Calculations on an O dopant on a Se site (O<sub>Se</sub>) in hexagonal Rb<sub>2</sub>Se<sub>2</sub> (P-62m) (Wyckoff position 2e (0, 0, 0.3), at the chemical potential limit most favorable to the defect) with r2SCAN+rVV10 with HSE06 band edges yield an E<sub>f</sub>(q = +1, E<sub>F</sub> = E<sub>VBM</sub>) of 0.56 eV, an E<sub>f</sub>(q = 0, E<sub>F</sub> = E<sub>VBM</sub>) of 1.17 eV, an E<sub>f</sub>(q = -1, E<sub>F</sub> = E<sub>VBM</sub>) of 3.23 eV and an E<sub>f</sub>(q = -2, E<sub>F</sub> = E<sub>VBM</sub>) of 4.83 eV. Calculations on a cubic Ba<sub>2</sub>BiScO<sub>6</sub>(100) slab (Fm-3m) (terminated by BiScO<sub>4</sub> over Ba<sub>2</sub>O<sub>2</sub>, from the bulk band edges) with r2SCAN yield an ionisation energy of 5.8 eV. Calculations on interstitial Co (Co<sub>i</sub>) in α-arsenic(III) selenide (in the growth environment that most promotes this defect) with r2SCAN+rVV10 with HSE06 band edges yield an E<sub>f</sub>(q = +3, E<sub>F</sub> = E<sub>VBM</sub>) of 0.36 eV, an E<sub>f</sub>(q = +2, E<sub>F</sub> = E<sub>VBM</sub>) of 0.04 eV, an E<sub>f</sub>(q = +1, E<sub>F</sub> = E<sub>VBM</sub>) of 0.41 eV, an E<sub>f</sub>(q = 0, E<sub>F</sub> = E<sub>VBM</sub>) of 1.93 eV and an E<sub>f</sub>(q = -1, E<sub>F</sub> = E<sub>VBM</sub>) of 3.06 eV. With r2SCAN, we obtain for a monoclinic CaCr(PO<sub>4</sub>)<sub>2</sub>(11-2) slab (C2/m) (terminated by O over O, from the bulk band edges) an ionisation energy of 7.6 eV. With r2SCAN, we obtain for the (001) surface of Mn3CoB4 (Pm) (ending in Co over B) an electron work function of 4.2 eV. Calculations on a Sm dopant on an Y site (Sm<sub>Y</sub>) in rhombohedral yttrium sesquitelluride (R-3m) (in the growth environment that most promotes this defect) with r2SCAN+rVV10 with HSE06 band edges yield a defect formation energy E^f for a mid-gap Fermi level of 0.45 eV. Experiment gives BiCu3S3 (P212121) an ionisation energy of 4.98 eV (XPS). Calculations on a wittichenite BiCu<sub>3</sub>S<sub>3</sub>(010) slab (terminated by CuS over Cu, from the bulk band edges) with HSE06 yield an ionisation energy of 5.9 eV. Calculations on a F dopant on a S site (F<sub>S</sub>) in triclinic AgBiP<sub>2</sub>S<sub>6</sub> (P-1) (Wyckoff position 2i (0.18, 0.82, 0.08), at the chemical potential limit that most favours the defect) with r2SCAN+rVV10 with HSE06 band edges yield a defect formation energy E^f for a mid-gap Fermi level of 0.56 eV. Calculations on a monoclinic NiIr<sub>3</sub>O<sub>6</sub>(100) slab (P2/m) (terminated by O over 2 Ir and, on the other side, terminated by O over O and NiIr) with r2SCAN yield an average surface energy of 1.54 J m-2 and an azimuthally averaged mean surface stress (tensile > 0) of 2.2 N/m. Calculations on As on the B site (As<sub>B</sub>) in cristobalite-type boron arsenate (I-4) with r2SCAN with HSE06 band edges (remark: further charges may be stable) yield a (+2/+1) thermodynamic transition level above the valence band edge of 2.97 eV, a (+2/+1) thermodynamic transition level below the conduction band edge of 3.89 eV, a (+1/0) thermodynamic transition level above the valence band edge of 3.06 eV and a (+1/0) thermodynamic transition level below the conduction band edge of 3.80 eV. Calculations on a Re dopant on a W site (Re<sub>W</sub>) in 2H-tungsten diselenide with HSE06 (remark: the donor level of Re_W is probably too deep) yield a net spin magnetic moment m<sub>s</sub> at defect charge +1 of 0 μB, a net spin magnetic moment m<sub>s</sub> at defect charge 0 of 1 μB and a net spin magnetic moment m<sub>s</sub> at defect charge -1 of 0 μB. Calculations on Se on Sb's site in YSbSe3 (P21/m) with r2SCAN+rVV10 with HSE06 band edges yield a (0/−1) thermodynamic transition level above the valence band edge of 0.43 eV, a (0/−1) thermodynamic transition level below the conduction band edge of 0.90 eV, a (−1/−3) thermodynamic transition level above the valence band edge of 0.54 eV and a (−1/−3) thermodynamic transition level below the conduction band edge of 0.80 eV. Calculations on a tetragonal YTiRuSi<sub>2</sub>(001) slab (I-4m2) (terminated by a half-occupied layer of Si over Y) with r2SCAN yield an electron work function of 4.6 eV. Calculations on a cubic NiGaGe(110) slab (F-43m) (terminated by NiGaGe over NiGaGe) with r2SCAN yield a Δz of surface Ni (positive away from the slab center) of -0.03 Å, a Δz of surface Ga (positive away from the slab center) of 0.02 Å and a Δz of surface Ge (positive away from the slab center) of 0.01 Å. With r2SCAN, we obtain for a cubic Co<sub>4</sub>SnSb<sub>12</sub>(100) slab (Im-3) (terminated by 2 Sb over 2 Sb and 4 Co) an electron work function of 4.6 eV. With r2SCAN with HSE06 band edges, we obtain for Mg on Si's site in diamond cubic Si (Fd-3m) (remark: further charges may be stable) an emission linewidth at 300 K for hole capture by the -1 charge state of 0.19 eV.